Computed values

We ran rev-vdW-DF2//r²SCAN+rVV10 on the etch step *MoF4 + *F → MoF5(g) (the Mo is an adatom, and takes F from the terrace) on Mo(110) whose terrace holds 0.9 F atoms per nm² (1.12 nm² supercell) (remark: not checked against measurements) and found that its reaction energy to the adsorbed products, before desorption is 0.94 eV and its E_rxn to the adsorbed product (lowest-energy configuration found) is 0.67 eV.
We ran optB88-vdW//rev-vdW-DF2 on HCHO(ads) → HCO(ads) + H(ads) on the Ru(10-11) surface (remark: not checked against measurements) and found that its energy of reaction with all species adsorbed separately is -0.47 eV.
We ran optB88-vdW//rev-vdW-DF2 on AlH2(ads) → AlH(ads) + H(ads) on the Rh(111) surface (remark: this method puts whole depositions too far uphill; a bond is so stretched that an adsorbate may be little more than its pieces) and found that its energy of reaction with all species adsorbed separately is -0.04 eV.
When the reaction [C2H3O2]* + HfCl4 → Cl* + [C2H3O2]HfCl3* at a full inhibitor layer of acetic acid (bound by AcOH → C2H3O2* + ½ H2; 5.6 per nm²) on clean TiN(100) (surface cell area 1.78 nm²) is calculated with rev-vdW-DF2//r²SCAN+rVV10 (remark: not checked against measurements; in the adsorbed product the ligand only bridges to the surface; other bonds change too), the reaction energy from the separated reactants to the adsorbed products is -0.60 eV.
When the reaction O-H* + AsH3 → O-AsH2* + H2 on dried a-SiO2 with strained, exposed Si sites and 1.4 free OH/nm² (surface cell area 1.45 nm²) is calculated with ωB97M-V//r²SCAN+rVV10 (remark: not checked against measurements; one patch of a glass that a learned potential made; the slab has a lower form), the reaction energy from the separated reactants to the adsorbed products is 0.15 eV, the ΔEr for non-interacting reactants going to non-interacting products is 0.19 eV and the reaction energy for desorption of the gaseous product is 0.04 eV.
When the reaction Ir(acac)(CO)2* + O* → Ir(CH3C(O)CC(CH3)O)(CO)2* + OH* on Ir(111) (acac: acetylacetonate) is calculated with RPBE//rev-vdW-DF2 (remark: this method puts whole depositions too far uphill), the energy of reaction with all species adsorbed separately is 0.51 eV.
When the reaction Al-O + H2O → Al-OH + H-O of one molecule with one Al-O bond in a-Al2O3 (lowest-lying among such bonds considered) is calculated with r²SCAN+rVV10 (remark: this method missed its lab check on reaction energies; a learned potential made the glass; the search is unsure in glasses with a metal; the attacked bond doesn't fully break; includes a lasting rearrangement of the glass), the energy change on reaction, starting from the free gas and the gas-free glass (negative when favoured) is -1.00 eV.
We ran optB88-vdW//r²SCAN+rVV10 on the reaction Al(iBu)3 → Al(iBu)2* + iBu* (Al(iBu)3 = triisobutylaluminium) on bare W(110) (1.48 nm² cell) (remark: not checked against measurements) and found that its reaction energy from the separated reactants to the adsorbed products is -3.11 eV.